Cd2Sn2S3Te in Pmmm, at 4 GPa | DFT-PBE | cell volume per atom: 23.3 Å^3/atom